Calculated properties

Compound & Symmetry & Theory & Lattice constant a [Å] & Lattice constant b [Å] & Lattice constant c [Å] & Cell angle β [degrees] \\
\hline
barium neodymium titanium oxide (BaNd$_2$Ti$_3$O$_{10}$) & #11 & RPBE & 7.833 & 7.720 & 14.721 & 97.52 \\